first intermediate in the aqueous oxidation of the Si-As bond of SiH2(OH)-AsH2 (a cluster model of arsenic-doped silicon) by H2O2 with HCl, 3 further explicit waters, etchant at 1 mol/L, its parts already together, multistep oxidation; at this point: adduct
functional: ωB97M-V/SMD//B3LYP-D4
Si-As WBO (bond to leaving group): 0.97
intrinsic atomic orbital partial charge on the central silicon atom: 0.89 e
IAO atomic charge on the departing As atom: -0.07 e